Relaxed structures from a DFT study of interstitial Pt inside the layer in free-standing monolayer 2H-MoTe2

They can include metastable forms and reference structures, such as a clean host or a free molecule. Learned potentials proposed many of the starting structures, and made any amorphous part.

A slab (Mo36PtTe72, charge +2, net moment 2 μB), relaxed in r2SCAN+rVV10:
109
Lattice="21.2375 0 0 -10.6187 18.3922 0 0 0 20" pbc="T T F"
Te 17.723 2.28 8.146
Te -1.73 5.255 8.137
Te 15.932 5.276 8.103
Te 10.687 14.267 8.145
Te -8.722 17.326 8.11
Te 1.592 17.271 8.089
Te 3.567 2.04 8.209
Te 10.624 2.025 8.201
Te 7.091 2.05 8.191
Te 1.793 5.13 8.203
Te 5.325 5.111 8.205
Te 8.863 5.102 8.212
Te 12.405 5.094 8.206
Te -3.529 8.227 8.212
Te 0.029 8.211 8.201
Te 3.56 8.174 8.192
Te 7.087 8.169 8.201
Te 10.614 8.162 8.191
Te 14.138 8.203 8.21
Te -5.312 11.245 8.19
Te -1.784 11.244 8.19
Te 1.762 11.221 8.197
Te 5.302 11.223 8.2
Te 8.852 11.232 8.216
Te 12.385 11.228 8.198
Te 3.449 14.247 8.178
Te -7.063 14.288 8.222
Te -3.552 14.29 8.191
Te -0.054 14.258 8.201
Te 7.056 14.29 8.216
Te 5.16 17.252 8.187
Te -5.285 17.367 8.197
Te -1.811 17.357 8.208
Te 14.218 1.97 8.295
Te 0.027 2.061 8.26
Te 8.985 17.272 8.296
Mo 7.07 0.017 10.001
Pt 18.779 0.639 9.998
Mo 16.196 0.819 9.998
Mo 8.861 3.045 10
Mo 1.815 3.093 10
Mo 5.336 3.062 10
Mo 12.379 3.052 10
Mo -1.752 3.343 9.999
Mo 15.966 3.42 9.999
Mo 3.555 6.147 10
Mo 7.091 6.131 10
Mo 10.644 6.129 10
Mo 14.18 6.141 10
Mo -3.521 6.162 9.999
Mo 0.009 6.169 10
Mo -5.317 9.222 10
Mo -1.748 9.225 10
Mo 1.8 9.196 10
Mo 5.314 9.188 10
Mo 8.861 9.179 10
Mo 12.358 9.197 10
Mo -0.019 12.229 10
Mo 3.518 12.241 10
Mo 7.062 12.242 10
Mo 14.159 12.232 10
Mo -3.55 12.258 10
Mo 10.639 12.278 10
Mo 8.945 15.14 10
Mo 5.19 15.208 10
Mo -8.847 15.347 10
Mo -5.288 15.328 10.001
Mo -1.801 15.303 10.001
Mo 1.698 15.305 10
Mo 3.218 18.099 10
Mo -10.319 18.291 10
Mo -7.062 18.36 10
Mo -0.02 18.36 10
Te 14.219 1.97 11.703
Te 0.026 2.061 11.739
Te 8.983 17.273 11.702
Te 3.567 2.04 11.792
Te 10.625 2.025 11.799
Te 7.091 2.05 11.81
Te 1.793 5.13 11.797
Te 5.325 5.111 11.796
Te 8.863 5.102 11.789
Te 12.406 5.094 11.794
Te -3.529 8.227 11.788
Te 0.029 8.211 11.8
Te 3.56 8.174 11.809
Te 7.088 8.169 11.8
Te 10.614 8.162 11.81
Te 14.138 8.202 11.79
Te -5.312 11.244 11.811
Te -1.784 11.243 11.81
Te 1.762 11.222 11.804
Te 5.302 11.223 11.801
Te 8.852 11.232 11.785
Te 12.385 11.228 11.803
Te 3.449 14.248 11.823
Te -7.063 14.288 11.779
Te -3.552 14.29 11.81
Te -0.053 14.258 11.8
Te 7.056 14.29 11.783
Te 5.161 17.253 11.811
Te -5.285 17.367 11.804
Te -1.811 17.357 11.793
Te 17.723 2.28 11.85
Te -1.73 5.254 11.862
Te 15.932 5.275 11.895
Te 10.687 14.268 11.855
Te -8.723 17.326 11.891
Te 1.592 17.272 11.911

A slab (Mo36PtTe72, charge +2), relaxed in r2SCAN+rVV10:
109
Lattice="21.2375 0 0 -10.6187 18.3922 0 0 0 20" pbc="T T F"
Te -1.727 5.228 8.142
Te 15.933 5.255 8.103
Te -8.706 17.332 8.131
Te 1.559 17.266 8.088
Te 3.576 2.045 8.206
Te 7.089 2.05 8.193
Te 10.614 2.023 8.203
Te 17.723 2.255 8.157
Te 1.803 5.13 8.202
Te 5.328 5.118 8.206
Te 8.86 5.107 8.21
Te 12.401 5.091 8.208
Te -3.526 8.206 8.214
Te 0.036 8.199 8.204
Te 3.566 8.183 8.189
Te 7.087 8.18 8.201
Te 10.611 8.167 8.193
Te 14.138 8.191 8.211
Te -5.311 11.229 8.19
Te -1.783 11.226 8.191
Te 1.768 11.226 8.198
Te 5.313 11.245 8.204
Te 8.845 11.246 8.213
Te 12.386 11.227 8.198
Te -0.07 14.243 8.191
Te -7.053 14.277 8.211
Te -3.557 14.276 8.191
Te 3.45 14.274 8.209
Te 7.06 14.319 8.187
Te 10.686 14.272 8.177
Te -1.823 17.346 8.207
Te 5.112 17.26 8.164
Te -5.281 17.358 8.195
Te 14.205 1.962 8.296
Te 0.042 2.061 8.257
Te 9.009 17.279 8.274
Mo 7.067 0.01 10
Pt 18.76 0.594 10.001
Mo 16.172 0.794 10.001
Mo 12.373 3.046 10
Mo 1.827 3.096 10.002
Mo 5.337 3.068 10.001
Mo 8.857 3.051 10
Mo -1.738 3.311 10.001
Mo 15.957 3.401 10
Mo -3.521 6.137 10
Mo 7.094 6.14 10.001
Mo 10.639 6.131 10
Mo 14.182 6.128 10
Mo 0.017 6.153 10.001
Mo 3.558 6.158 10.001
Mo -5.316 9.206 10
Mo -1.746 9.208 10
Mo 1.809 9.197 10.001
Mo 5.315 9.204 10.001
Mo 8.857 9.195 10
Mo 12.362 9.194 10
Mo -3.55 12.242 10
Mo -0.021 12.223 10
Mo 3.525 12.249 10
Mo 14.164 12.23 10
Mo 7.07 12.289 10.001
Mo 10.635 12.269 10.001
Mo 5.249 15.241 10
Mo 8.901 15.179 10.001
Mo -8.808 15.339 10.001
Mo -5.292 15.315 10
Mo -1.808 15.287 10
Mo 1.648 15.307 10
Mo 3.196 18.083 10
Mo -10.349 18.291 10.002
Mo -7.038 18.369 10.001
Mo -0.04 18.356 10
Te 14.205 1.962 11.704
Te 0.042 2.061 11.746
Te 9.008 17.278 11.728
Te 3.576 2.045 11.797
Te 7.09 2.049 11.808
Te 10.614 2.023 11.797
Te 17.722 2.255 11.845
Te 1.803 5.13 11.8
Te 5.328 5.118 11.796
Te 8.86 5.107 11.791
Te 12.402 5.09 11.792
Te -3.527 8.206 11.786
Te 0.036 8.199 11.797
Te 3.566 8.183 11.812
Te 7.087 8.18 11.8
Te 10.611 8.167 11.807
Te 14.138 8.191 11.789
Te -5.311 11.229 11.81
Te -1.783 11.227 11.809
Te 1.768 11.227 11.802
Te 5.313 11.246 11.797
Te 8.845 11.246 11.788
Te 12.386 11.227 11.802
Te -0.07 14.243 11.809
Te -7.053 14.276 11.791
Te -3.557 14.276 11.809
Te 3.45 14.274 11.792
Te 7.059 14.319 11.814
Te 10.686 14.271 11.825
Te -1.822 17.345 11.793
Te 5.112 17.26 11.836
Te -5.28 17.358 11.806
Te -1.727 5.228 11.86
Te 15.933 5.256 11.898
Te -8.705 17.331 11.871
Te 1.559 17.266 11.912

A slab (Mo36PtTe72), relaxed in r2SCAN+rVV10:
109
Lattice="21.2375 0 0 -10.6187 18.3922 0 0 0 20" pbc="T T F"
Te -1.724 5.266 8.144
Te 15.932 5.275 8.11
Te -8.743 17.331 8.129
Te 1.6 17.265 8.096
Te 3.566 2.031 8.22
Te 7.092 2.041 8.196
Te 10.632 2.019 8.203
Te 17.737 2.297 8.155
Te 1.786 5.136 8.208
Te 5.321 5.106 8.207
Te 8.863 5.097 8.219
Te 12.41 5.089 8.207
Te -3.528 8.228 8.212
Te 0.024 8.226 8.193
Te 3.551 8.176 8.205
Te 7.085 8.165 8.2
Te 10.617 8.161 8.198
Te 14.141 8.205 8.213
Te -5.313 11.244 8.191
Te -1.787 11.246 8.197
Te 1.752 11.227 8.187
Te 5.291 11.218 8.205
Te 8.854 11.232 8.233
Te 12.391 11.229 8.191
Te -7.069 14.288 8.228
Te -3.555 14.286 8.189
Te -0.058 14.251 8.193
Te 3.467 14.258 8.221
Te 7.054 14.252 8.182
Te 10.663 14.276 8.171
Te 5.196 17.249 8.193
Te -1.806 17.347 8.217
Te -5.284 17.355 8.193
Te 14.224 1.958 8.299
Te 0.042 2.067 8.257
Te 8.918 17.271 8.319
Mo 7.067 0.005 10.001
Pt 18.795 0.678 9.999
Mo 16.221 0.815 9.999
Mo 8.867 3.035 10
Mo 12.386 3.048 10
Mo 1.814 3.099 10
Mo 5.345 3.061 10
Mo -1.713 3.355 9.999
Mo 15.961 3.412 9.999
Mo 3.554 6.142 10
Mo 7.087 6.13 10
Mo 10.651 6.123 10
Mo 14.177 6.148 10
Mo -3.524 6.175 9.999
Mo 0.009 6.209 10
Mo -5.312 9.224 10
Mo -1.749 9.227 10
Mo 1.78 9.214 10.001
Mo 5.32 9.183 10.001
Mo 8.855 9.165 10.001
Mo 12.366 9.205 10
Mo -0.019 12.231 10.001
Mo 3.493 12.214 10.001
Mo 7.046 12.248 10.001
Mo 14.159 12.225 10.001
Mo -3.556 12.26 10.001
Mo 10.667 12.266 10.001
Mo 8.864 15.115 10
Mo 5.284 15.206 10
Mo -8.842 15.348 10
Mo -5.283 15.322 10.001
Mo -1.802 15.282 10.001
Mo 1.659 15.308 10
Mo 3.244 18.084 10
Mo -10.364 18.301 10
Mo -7.043 18.337 10
Mo -0.014 18.357 10
Te 14.225 1.958 11.699
Te 0.041 2.067 11.742
Te 8.917 17.272 11.68
Te 3.566 2.032 11.78
Te 7.092 2.041 11.805
Te 10.632 2.019 11.797
Te 17.737 2.297 11.842
Te 1.786 5.136 11.792
Te 5.321 5.106 11.794
Te 8.863 5.097 11.781
Te 12.411 5.089 11.792
Te -3.528 8.228 11.788
Te 0.024 8.226 11.807
Te 3.551 8.176 11.796
Te 7.085 8.165 11.801
Te 10.617 8.161 11.802
Te 14.141 8.205 11.787
Te -5.313 11.244 11.81
Te -1.787 11.245 11.804
Te 1.752 11.227 11.814
Te 5.291 11.218 11.796
Te 8.854 11.232 11.768
Te 12.391 11.229 11.81
Te -7.069 14.288 11.773
Te -3.555 14.286 11.812
Te -0.058 14.251 11.808
Te 3.468 14.259 11.78
Te 7.054 14.252 11.819
Te 10.662 14.276 11.829
Te 5.196 17.25 11.805
Te -1.805 17.347 11.784
Te -5.284 17.355 11.808
Te -1.724 5.265 11.855
Te 15.932 5.274 11.888
Te -8.744 17.331 11.871
Te 1.601 17.266 11.904

A slab (Mo36PtTe72, net moment 2 μB), relaxed in r2SCAN+rVV10:
109
Lattice="21.2375 0 0 -10.6187 18.3922 0 0 0 20" pbc="T T F"
Te 15.935 5.27 8.112
Te 10.722 14.255 8.121
Te -8.723 17.328 8.142
Te 1.567 17.258 8.099
Te 3.575 2.035 8.22
Te 7.094 2.045 8.199
Te 10.625 2.018 8.205
Te 0.054 2.071 8.247
Te 17.735 2.274 8.166
Te 1.798 5.138 8.21
Te 5.329 5.114 8.206
Te 8.866 5.104 8.216
Te 12.413 5.092 8.214
Te -1.721 5.242 8.153
Te -3.524 8.219 8.215
Te 0.027 8.213 8.192
Te 3.562 8.182 8.199
Te 7.09 8.182 8.209
Te 10.62 8.166 8.196
Te 14.149 8.203 8.207
Te -5.307 11.237 8.189
Te -1.786 11.234 8.192
Te 1.755 11.219 8.201
Te 5.303 11.246 8.204
Te 8.859 11.249 8.218
Te 12.399 11.224 8.203
Te -0.075 14.246 8.195
Te 3.409 14.239 8.157
Te -7.047 14.285 8.222
Te -3.554 14.277 8.189
Te 5.131 17.241 8.196
Te -1.822 17.344 8.208
Te -5.277 17.353 8.188
Te 14.214 1.959 8.294
Te 7.058 14.336 8.259
Te 8.978 17.267 8.304
Mo 7.065 0.002 10.001
Pt 18.754 0.612 9.999
Mo 16.188 0.802 9.999
Mo 8.866 3.044 10
Mo 12.384 3.044 10
Mo 1.821 3.099 10
Mo 5.346 3.07 10
Mo -1.705 3.312 9.999
Mo 15.955 3.402 9.999
Mo 7.094 6.136 10.001
Mo 10.645 6.131 10
Mo -3.523 6.165 10
Mo 0.015 6.197 10
Mo 3.568 6.152 10
Mo 14.188 6.157 10
Mo -5.312 9.221 10
Mo -1.743 9.22 10
Mo 1.788 9.194 10
Mo 5.314 9.207 10.001
Mo 8.87 9.193 10
Mo 12.375 9.192 10
Mo -7.062 12.229 10
Mo -3.551 12.248 10.001
Mo -0.03 12.226 10.001
Mo 3.503 12.247 10
Mo 7.069 12.246 10
Mo 10.659 12.278 10
Mo 9.038 15.129 10
Mo 5.103 15.198 10
Mo -8.823 15.323 10
Mo -5.274 15.321 10.001
Mo -1.814 15.286 10.001
Mo 1.653 15.288 10
Mo 3.196 18.103 10
Mo -10.35 18.324 10
Mo -7.022 18.341 10
Mo -0.045 18.348 10
Te 14.214 1.959 11.705
Te 7.058 14.336 11.741
Te 8.977 17.268 11.694
Te 3.574 2.035 11.781
Te 7.094 2.045 11.802
Te 10.626 2.018 11.795
Te 0.054 2.071 11.752
Te 17.735 2.274 11.832
Te 1.797 5.138 11.79
Te 5.329 5.114 11.795
Te 8.866 5.104 11.785
Te 12.413 5.092 11.786
Te -1.722 5.241 11.846
Te -3.524 8.218 11.785
Te 0.027 8.213 11.808
Te 3.561 8.182 11.802
Te 7.09 8.182 11.792
Te 10.62 8.166 11.804
Te 14.149 8.202 11.794
Te -5.307 11.237 11.812
Te -1.786 11.234 11.809
Te 1.755 11.219 11.8
Te 5.303 11.246 11.796
Te 8.859 11.249 11.783
Te 12.399 11.224 11.798
Te -0.075 14.246 11.806
Te 3.41 14.24 11.843
Te -7.048 14.285 11.779
Te -3.554 14.277 11.812
Te 5.132 17.242 11.802
Te -1.822 17.344 11.793
Te -5.277 17.353 11.813
Te 15.935 5.269 11.887
Te 10.722 14.255 11.88
Te -8.724 17.328 11.858
Te 1.568 17.259 11.901

A slab (Mo36PtTe72), relaxed in r2SCAN+rVV10:
109
Lattice="21.2375 0 0 -10.6187 18.3922 0 0 0 20" pbc="T T F"
Te 0.247 2.192 8.043
Te 17.447 2.188 8.044
Te 8.845 17.079 8.043
Te -1.772 5.328 8.144
Te -8.661 17.26 8.144
Te 5.117 17.26 8.144
Te 3.632 2.03 8.288
Te 7.109 2.044 8.343
Te 10.586 2.044 8.343
Te 14.062 2.03 8.289
Te 1.804 5.197 8.289
Te 15.89 5.196 8.289
Te -3.557 8.242 8.329
Te 0.014 8.243 8.329
Te 3.554 8.2 8.343
Te 14.14 8.2 8.343
Te -5.302 11.244 8.347
Te 1.759 11.244 8.347
Te 5.293 11.211 8.343
Te 12.402 11.211 8.343
Te -1.772 11.262 8.343
Te 7.019 14.228 8.289
Te 10.676 14.229 8.289
Te -7.029 14.256 8.329
Te -3.522 14.293 8.343
Te -0.022 14.293 8.343
Te 3.486 14.255 8.329
Te -5.243 17.349 8.329
Te 1.7 17.349 8.329
Te -1.772 17.359 8.347
Te 5.326 5.119 8.355
Te 8.847 5.113 8.365
Te 12.368 5.119 8.355
Te 7.082 8.171 8.365
Te 10.613 8.171 8.365
Te 8.847 11.217 8.355
Pt 19.468 1.019 9.182
Mo -1.771 3.393 9.935
Mo -10.335 18.226 9.937
Mo 6.792 18.226 9.936
Mo 1.863 3.119 10.027
Mo 15.832 3.119 10.028
Mo 8.847 15.217 10.028
Mo 7.101 0.005 10.143
Mo 10.594 0.005 10.143
Mo 5.336 3.05 10.129
Mo 12.358 3.051 10.129
Mo -3.514 6.162 10.075
Mo -0.029 6.163 10.075
Mo 3.54 6.162 10.129
Mo 14.154 6.161 10.129
Mo -1.771 9.225 10.131
Mo 1.785 9.212 10.144
Mo 15.91 9.212 10.143
Mo 3.532 12.237 10.144
Mo 7.051 12.242 10.13
Mo 10.644 12.243 10.129
Mo 14.163 12.237 10.144
Mo -8.809 15.334 10.075
Mo -5.285 15.311 10.131
Mo 1.742 15.311 10.131
Mo 5.265 15.333 10.075
Mo -7.067 18.352 10.075
Mo 3.523 18.352 10.075
Mo 8.847 3.066 10.158
Mo 7.083 6.133 10.159
Mo 10.612 6.133 10.159
Mo 5.309 9.194 10.158
Mo 8.847 9.189 10.159
Mo 12.385 9.194 10.158
Mo -3.536 12.264 10.151
Mo -0.007 12.264 10.151
Mo -1.772 15.32 10.151
Te -0.009 2.038 11.649
Te 17.704 2.038 11.649
Te 8.847 17.378 11.649
Te 3.521 2.031 11.873
Te 7.079 2.041 11.95
Te 10.616 2.041 11.95
Te 14.174 2.031 11.873
Te 1.749 5.1 11.872
Te 5.295 5.101 11.928
Te 12.399 5.101 11.928
Te 15.945 5.099 11.873
Te -1.772 5.159 11.923
Te -3.543 8.175 11.908
Te 0 8.175 11.908
Te 14.157 8.175 11.95
Te -5.307 11.241 11.949
Te -1.772 11.241 11.948
Te 1.764 11.241 11.949
Te 8.847 11.253 11.928
Te -7.08 14.302 11.908
Te -3.54 14.303 11.948
Te -0.003 14.303 11.948
Te 3.537 14.302 11.908
Te 7.075 14.325 11.873
Te 10.619 14.325 11.873
Te -8.806 17.344 11.924
Te 5.263 17.344 11.923
Te -5.309 17.37 11.907
Te -1.772 17.365 11.949
Te 1.766 17.37 11.908
Te 8.847 5.109 11.957
Te 3.537 8.175 11.95
Te 7.078 8.173 11.957
Te 10.616 8.173 11.957
Te 5.306 11.239 11.95
Te 12.389 11.238 11.95

A slab (Mo36PtTe72, net moment 4 μB), relaxed in r2SCAN+rVV10:
109
Lattice="21.2375 0 0 -10.6187 18.3922 0 0 0 20" pbc="T T F"
Te -1.732 5.24 8.141
Te 15.932 5.273 8.106
Te 10.728 14.25 8.129
Te -8.711 17.313 8.116
Te 1.569 17.256 8.1
Te 3.572 2.036 8.209
Te 7.092 2.047 8.196
Te 10.622 2.02 8.206
Te 17.732 2.243 8.178
Te 1.793 5.127 8.207
Te 5.327 5.115 8.209
Te 8.866 5.105 8.215
Te 12.41 5.1 8.21
Te -3.528 8.219 8.213
Te 0.026 8.204 8.201
Te 3.561 8.181 8.197
Te 7.09 8.184 8.209
Te 10.618 8.169 8.197
Te 14.146 8.204 8.205
Te -5.305 11.236 8.19
Te -1.786 11.232 8.19
Te 1.757 11.221 8.203
Te 12.401 11.222 8.199
Te 5.306 11.25 8.206
Te 8.86 11.25 8.215
Te -0.074 14.246 8.196
Te -7.044 14.277 8.216
Te -3.554 14.277 8.19
Te 3.421 14.25 8.162
Te -1.823 17.345 8.206
Te 5.151 17.27 8.187
Te -5.282 17.358 8.198
Te 14.196 1.949 8.305
Te 0.038 2.04 8.265
Te 7.063 14.347 8.263
Te 9.007 17.254 8.255
Mo 7.066 0.008 10
Pt 18.812 0.614 9.996
Mo 16.178 0.843 9.999
Mo 8.859 3.047 10
Mo 1.829 3.089 10
Mo 5.338 3.062 10
Mo 12.373 3.06 10
Mo -1.73 3.329 9.999
Mo 15.947 3.428 9.999
Mo 7.095 6.137 10
Mo 10.645 6.135 10
Mo -3.52 6.169 10
Mo 0.01 6.17 10
Mo 3.557 6.15 10
Mo 14.182 6.164 10
Mo -5.314 9.219 10
Mo -1.75 9.219 10
Mo 1.792 9.192 10
Mo 5.312 9.205 10
Mo 8.867 9.197 10
Mo 12.375 9.195 10
Mo -3.549 12.247 10
Mo -0.033 12.223 10
Mo 7.076 12.249 10
Mo 14.174 12.228 10
Mo 3.506 12.252 10
Mo 10.663 12.269 10
Mo 9.048 15.148 9.999
Mo 5.114 15.223 10
Mo -8.809 15.326 10
Mo -5.282 15.315 10
Mo -1.815 15.289 10
Mo 1.654 15.284 10
Mo 3.19 18.109 10
Mo -10.316 18.262 10
Mo -0.051 18.346 10
Mo -7.047 18.356 10
Te 14.197 1.949 11.694
Te 0.038 2.041 11.734
Te 7.063 14.347 11.736
Te 9.004 17.256 11.741
Te 3.571 2.036 11.791
Te 7.092 2.047 11.804
Te 10.622 2.02 11.794
Te 17.733 2.241 11.817
Te 1.793 5.127 11.792
Te 5.327 5.115 11.791
Te 8.866 5.105 11.785
Te 12.411 5.1 11.79
Te -3.528 8.219 11.787
Te 0.026 8.204 11.799
Te 3.561 8.181 11.803
Te 7.09 8.184 11.792
Te 10.618 8.169 11.804
Te 14.146 8.203 11.795
Te -5.305 11.236 11.811
Te -1.786 11.232 11.81
Te 1.758 11.221 11.798
Te 12.401 11.222 11.801
Te 5.307 11.251 11.794
Te 8.86 11.25 11.785
Te -0.074 14.246 11.805
Te -7.044 14.277 11.784
Te -3.554 14.277 11.811
Te 3.421 14.251 11.838
Te -1.823 17.345 11.794
Te 5.153 17.271 11.811
Te -5.283 17.358 11.803
Te -1.732 5.239 11.858
Te 15.932 5.272 11.894
Te 10.727 14.251 11.871
Te -8.712 17.314 11.884
Te 1.57 17.257 11.9

A slab (Mo36PtTe72, charge +1, net moment 1 μB), relaxed in r2SCAN+rVV10:
109
Lattice="21.2375 0 0 -10.6187 18.3922 0 0 0 20" pbc="T T F"
Te -1.724 5.242 8.149
Te 15.935 5.264 8.106
Te -8.726 17.336 8.137
Te 1.581 17.265 8.092
Te 3.574 2.038 8.215
Te 7.092 2.045 8.195
Te 10.623 2.02 8.202
Te 17.728 2.262 8.153
Te 1.797 5.138 8.206
Te 5.327 5.112 8.203
Te 8.863 5.102 8.215
Te 12.407 5.09 8.209
Te -3.526 8.217 8.214
Te 0.028 8.213 8.195
Te 3.56 8.179 8.197
Te 7.088 8.173 8.202
Te 10.615 8.163 8.194
Te 14.141 8.198 8.212
Te -5.312 11.238 8.19
Te -1.785 11.237 8.193
Te 1.759 11.222 8.196
Te 5.301 11.23 8.199
Te 8.85 11.237 8.219
Te 12.388 11.23 8.199
Te -7.059 14.288 8.22
Te -3.553 14.283 8.191
Te -0.061 14.25 8.195
Te 3.443 14.251 8.188
Te 7.059 14.296 8.209
Te 10.683 14.273 8.159
Te 5.146 17.246 8.186
Te -1.814 17.349 8.21
Te -5.279 17.357 8.189
Te 14.216 1.963 8.297
Te 0.051 2.076 8.252
Te 8.971 17.281 8.289
Mo 7.068 0.006 10
Pt 18.772 0.63 10
Mo 16.191 0.806 10
Mo 8.865 3.042 10
Mo 12.377 3.046 10
Mo 1.824 3.103 10
Mo 5.345 3.068 10
Mo -1.725 3.319 10
Mo 15.965 3.407 10
Mo 7.091 6.134 10
Mo 10.646 6.129 10
Mo 14.182 6.138 10
Mo -3.525 6.157 10
Mo 0.015 6.19 10
Mo 3.564 6.15 10
Mo -5.313 9.217 10
Mo -1.745 9.22 10
Mo 1.791 9.201 10
Mo 5.318 9.198 10
Mo 8.86 9.181 10
Mo 12.363 9.198 10
Mo -0.021 12.229 10
Mo 3.514 12.236 10
Mo 14.164 12.232 10
Mo -3.552 12.251 10
Mo 7.057 12.254 10
Mo 10.643 12.274 10
Mo 5.203 15.207 10
Mo 8.923 15.157 10
Mo -8.831 15.338 10
Mo -5.283 15.324 10
Mo -1.802 15.291 10
Mo 1.671 15.3 10
Mo 3.21 18.091 10
Mo -10.36 18.316 10
Mo -7.029 18.348 10
Mo -0.028 18.357 10
Te 14.216 1.963 11.703
Te 0.051 2.076 11.748
Te 8.971 17.281 11.711
Te 3.574 2.038 11.785
Te 7.092 2.045 11.805
Te 10.623 2.02 11.798
Te 17.728 2.261 11.847
Te 1.797 5.138 11.794
Te 5.327 5.112 11.796
Te 8.863 5.102 11.785
Te 12.407 5.09 11.791
Te -3.526 8.217 11.786
Te 0.028 8.214 11.805
Te 3.56 8.179 11.802
Te 7.087 8.173 11.797
Te 10.615 8.163 11.806
Te 14.141 8.198 11.787
Te -5.312 11.238 11.81
Te -1.785 11.237 11.807
Te 1.759 11.222 11.804
Te 5.301 11.23 11.8
Te 8.85 11.237 11.781
Te 12.388 11.23 11.801
Te -7.059 14.288 11.78
Te -3.553 14.283 11.809
Te -0.062 14.25 11.805
Te 3.443 14.251 11.812
Te 7.059 14.296 11.791
Te 10.683 14.273 11.841
Te 5.146 17.246 11.814
Te -1.814 17.349 11.79
Te -5.278 17.357 11.811
Te -1.724 5.242 11.851
Te 15.935 5.264 11.894
Te -8.726 17.335 11.863
Te 1.581 17.265 11.908

A slab (Mo36PtTe72, charge +1, net moment 3 μB), relaxed in r2SCAN+rVV10:
109
Lattice="21.2375 0 0 -10.6187 18.3922 0 0 0 20" pbc="T T F"
Te -1.727 5.244 8.147
Te 15.932 5.279 8.11
Te 10.725 14.253 8.119
Te -8.714 17.321 8.115
Te 1.572 17.266 8.098
Te 3.573 2.041 8.21
Te 10.625 2.024 8.205
Te 7.094 2.052 8.194
Te 17.724 2.283 8.162
Te 1.797 5.131 8.205
Te 5.329 5.117 8.206
Te 8.866 5.107 8.212
Te 12.411 5.096 8.211
Te -3.527 8.224 8.211
Te 0.027 8.206 8.199
Te 3.562 8.181 8.194
Te 7.091 8.182 8.206
Te 10.618 8.166 8.194
Te 14.145 8.205 8.206
Te -5.307 11.24 8.188
Te -1.786 11.236 8.19
Te 1.757 11.218 8.2
Te 5.305 11.243 8.204
Te 8.86 11.246 8.216
Te 12.397 11.222 8.199
Te 3.418 14.242 8.161
Te -7.049 14.282 8.219
Te -3.555 14.282 8.188
Te -0.071 14.25 8.197
Te 5.136 17.248 8.194
Te -5.283 17.364 8.197
Te -1.821 17.35 8.207
Te 14.214 1.967 8.294
Te 0.037 2.053 8.259
Te 7.06 14.332 8.254
Te 8.995 17.26 8.302
Mo 7.067 0.015 10
Pt 18.753 0.6 10.001
Mo 16.186 0.812 10
Mo 12.384 3.05 10
Mo 1.823 3.093 10
Mo 5.34 3.067 10
Mo 8.863 3.05 10
Mo -1.733 3.318 10
Mo 15.957 3.413 10
Mo 7.095 6.138 10
Mo 10.645 6.133 10
Mo -3.523 6.17 10
Mo 0.015 6.171 10
Mo 3.559 6.151 10
Mo 14.185 6.158 10
Mo -5.314 9.222 10
Mo -1.749 9.219 10
Mo 1.794 9.192 10
Mo 5.313 9.202 10
Mo 8.868 9.192 10
Mo 12.372 9.194 10
Mo -0.028 12.225 10
Mo 3.506 12.248 10
Mo 7.072 12.246 10
Mo 14.17 12.229 10
Mo -3.551 12.253 10
Mo 10.659 12.279 10
Mo 9.041 15.126 10
Mo 5.118 15.207 10
Mo -8.825 15.335 10
Mo -5.282 15.322 10
Mo -1.814 15.294 10
Mo 1.664 15.294 10
Mo 3.204 18.109 10
Mo -10.314 18.288 10
Mo -7.052 18.361 10
Mo -0.042 18.354 10
Te 14.214 1.967 11.706
Te 0.037 2.053 11.742
Te 7.06 14.331 11.746
Te 8.995 17.26 11.699
Te 3.573 2.041 11.79
Te 10.625 2.024 11.795
Te 7.094 2.052 11.806
Te 17.724 2.283 11.838
Te 1.797 5.131 11.795
Te 5.329 5.117 11.794
Te 8.866 5.107 11.788
Te 12.411 5.096 11.789
Te -3.527 8.224 11.789
Te 0.027 8.206 11.801
Te 3.562 8.181 11.805
Te 7.091 8.182 11.794
Te 10.618 8.167 11.806
Te 14.146 8.205 11.794
Te -5.307 11.24 11.811
Te -1.786 11.236 11.809
Te 1.757 11.218 11.8
Te 5.305 11.243 11.796
Te 8.86 11.247 11.784
Te 12.397 11.222 11.801
Te 3.418 14.242 11.84
Te -7.049 14.282 11.78
Te -3.555 14.282 11.812
Te -0.071 14.25 11.803
Te 5.136 17.248 11.807
Te -5.283 17.364 11.803
Te -1.821 17.35 11.793
Te -1.727 5.244 11.853
Te 15.932 5.279 11.891
Te 10.725 14.253 11.88
Te -8.714 17.321 11.885
Te 1.572 17.266 11.902
